DFT results

Compound; Symmetry; Theory; Largest Pockels coefficient [pm/V]; Largest n3r [pm/V]; Largest n3r over the permittivity along the field [pm/V]
Zn3BeO4; Pmn21; r2SCAN meta-GGA; 2.31; 17.7; 1.95
Y3CuSnS7; P63, hexagonal; r2SCAN meta-GGA; 1.11; 20.7; 1.40